Calculated properties

Crystal	Space group	Theory	Result	lab value
Sr2OI2	Cmmm	PBE	crystal density 4.649 g/cm^3; ⟨dNN⟩ 2.913 Å; a-axis length 6.166 Å; b-axis lattice constant 13.80 Å; c 3.737 Å; average Sr-site bond length (2 nearest neighbors) 2.492 Å	-
AuBi	P3m1	PBE	crystal density 12.16 g/cm^3; ⟨dNN⟩ 2.985 Å; a-axis length 4.328 Å; c 20.49 Å; mean first-shell distance at the Bi site 3.247 Å	-
AgAlGe	F-43m	PBEsol	crystal density 6.008 g/cm^3; ⟨dNN⟩ 2.651 Å; a-axis length 6.121 Å; average Ag-site bond length (4 nearest neighbors) 2.651 Å	-
ZrSiO4 (zirconium(IV) silicate)	P2	PBEsol	crystal density 3.238 g/cm^3; ⟨dNN⟩ 1.717 Å; a-axis length 5.881 Å; b-axis lattice constant 5.593 Å; c 8.730 Å; conventional unit-cell parameter β 100.9 deg	ZrSiO4 (zircon, I41/amd): density = 4670 kg/m³